Simulation summary

## trigonal ZnZrN [P3m1, #156]
r²SCAN results
formation energy from the elements: -1.0 eV per atom

## cubic Ti₃MnFe₂N [Fd3̄m, #227]
GGA-PBEsol results
formation energy from the elements: -0.8 eV per atom

## trigonal NiInC [P3m1, #156]
r²SCAN results
formation energy from the elements: -0.1 eV per atom

## double perovskite Ba₂MnWO₆ [Fm3̄m, #225]
r²SCAN+U results
formation energy from the elements: -2.8 eV per atom

## monoclinic TiMo₃B₈ [Pm, #6]
r²SCAN results
formation energy from the elements: -0.6 eV per atom

## orthorhombic CSe₂ [Cmce, #64], no spin
r²SCAN+rVV10 results
formation energy from the elements: 0.7 eV per atom

## orthorhombic TaCuAl [Cmcm, #63], no spin
r²SCAN results
formation energy from the elements: -0.3 eV per atom

## monoclinic LaBiSnS₅ [P2/m, #10]
r²SCAN+rVV10 results
formation energy from the elements: -1.1 eV per atom